DFT results

[LDA (VWN)] trigonal HfZrTiTe6 (P3m1): DOS near EF (about ±0.2 eV) = 0.419 states/eV per atom
[vdW-DF3-opt1] Rh3CuAl2 (P4/mmm): DOS near EF (about ±0.2 eV) = 0.509 states/eV per atom
[r2SCAN] cubic VIr3 (Pm-3m), uniaxially strained by +1.5% along [001]: DOS near EF (about ±0.2 eV) = 0.491 states/eV per atom, Fermi velocity averaged over the Fermi surface = 5.152 10⁵ m/s, energy relative to the unstrained structure = 3.967 meV/atom, stress along the uniaxial loading direction (positive for tension) = 6.243 GPa
[HSE06] trigonal LaYPd2Ga2 (P-3m1), in the LaScPd2Ga2 lattice: DOS near EF (about ±0.2 eV) = 0.520 states/eV per atom
[r2SCAN] Cu3Te (Pm-3m): DOS near EF (about ±0.2 eV) = 0.181 states/eV per atom, Fermi velocity averaged over the Fermi surface = 10.38 10⁵ m/s, intraband plasma frequency ωp (isotropic average) = 6.260 eV, orientation-averaged ρλ product = 14.41 10⁻¹⁶ Ω m²
[LDA] hexagonal Hf2SnN (P63/mmc), in the Hf2GeN lattice: DOS near EF (about ±0.2 eV) = 0.366 states/eV per atom
[r2SCAN] trigonal ReNiPdSe6 (P312): DOS near EF (about ±0.2 eV) = 0.782 states/eV per atom
[MS0] hexagonal FeNiP (P-62m), sheared by +1.8% between the [11-20] and [0001] axes: DOS near EF (about ±0.2 eV) = 0.397 states/eV per atom, electron spin polarization in an energy window around EF = 13.79 %, largest single-site spin moment (m_max) = 1.868 Bohr magnetons
[WC] tetragonal NbPt (P4/mmm), in the NbRh lattice: DOS near EF (about ±0.2 eV) = 0.729 states/eV per atom, Fermi velocity averaged over the Fermi surface = 5.751 10⁵ m/s
[r²SCAN+D3(BJ)-ATM] Ga4N3As (P3m1): DOS near EF (about ±0.2 eV) = 0.094 states/eV per atom
[HSE06] In3GaSe6 (R3): DOS near EF (about ±0.2 eV) = 0.067 states/eV per atom
[PBEsol] BaCo2Sb2 (I4/mmm), on the lattice of BaRh2Sb2: DOS near EF (about ±0.2 eV) = 0.776 states/eV per atom, electron spin polarization in an energy window around EF = 20.84 %, largest single-site spin moment (m_max) = 0.550 Bohr magnetons